{"compound": "Hf₂RhAu", "space_group": "P4/mmm, tetragonal", "method": "DFT (LDA)", "electronic DOS in a window of about ±0.2 eV centered on the Fermi energy [states/eV per atom]": 0.838, "average vF [10⁵ m/s]": 4.512}
{"compound": "Cd₂Pb₂BiAs₃", "space_group": "C2, monoclinic", "system": "cell parameters taken from Cd₂Sn₂BiAs₃", "method": "r2SCAN+rVV10", "electronic DOS in a window of about ±0.2 eV centered on the Fermi energy [states/eV per atom]": 0.056}
{"compound": "MgYAg₂", "space_group": "Fm3̄m, cubic", "method": "vdW-DF-cx", "electronic DOS in a window of about ±0.2 eV centered on the Fermi energy [states/eV per atom]": 0.772, "average vF [10⁵ m/s]": 4.842}
{"compound": "SrMg₂In", "space_group": "F4̄3m, cubic", "method": "DFT (r2SCAN)", "remark": "doubtful", "electronic DOS in a window of about ±0.2 eV centered on the Fermi energy [states/eV per atom]": 0.381, "average vF [10⁵ m/s]": 7.667}
{"compound": "TaIrRhZn", "space_group": "I4̄m2, tetragonal", "system": "+1.5% strain applied along the [001] axis", "method": "hybrid DFT (HSE06)", "electronic DOS in a window of about ±0.2 eV centered on the Fermi energy [states/eV per atom]": 0.243, "average vF [10⁵ m/s]": 8.575, "strain-induced change in total energy [meV atom⁻¹]": 1.889, "σ_uniaxial (tensile > 0) [GPa]": 2.741}
{"compound": "SrGaP", "space_group": "P4/nmm, tetragonal", "method": "PBEsol+D3(BJ)", "electronic DOS in a window of about ±0.2 eV centered on the Fermi energy [states/eV per atom]": 0.245}
{"compound": "Zr2TiNb6", "space_group": "Fmmm", "system": "at 6 GPa", "method": "DFT (r2SCAN)", "electronic DOS in a window of about ±0.2 eV centered on the Fermi energy [states/eV per atom]": 1.482}
{"compound": "NbCu₂", "space_group": "P6/mmm, hexagonal", "system": "pressure: 12 GPa", "method": "DFT (r2SCAN)", "electronic DOS in a window of about ±0.2 eV centered on the Fermi energy [states/eV per atom]": 0.280, "average vF [10⁵ m/s]": 5.656}
{"compound": "Zr₆CoSe₂", "space_group": "P6̄2m, hexagonal", "method": "SCAN", "electronic DOS in a window of about ±0.2 eV centered on the Fermi energy [states/eV per atom]": 0.564}
{"compound": "Ti₃Mo₃IrAl", "space_group": "R3, rhombohedral", "method": "WC", "electronic DOS in a window of about ±0.2 eV centered on the Fermi energy [states/eV per atom]": 0.758}
{"compound": "Hf2SiPTe2", "space_group": "P-4m2", "method": "r2SCAN-L", "electronic DOS in a window of about ±0.2 eV centered on the Fermi energy [states/eV per atom]": 0.218}
{"compound": "Ag₄Cd", "space_group": "Immm, orthorhombic", "method": "DFT (LDA)", "electronic DOS in a window of about ±0.2 eV centered on the Fermi energy [states/eV per atom]": 0.280}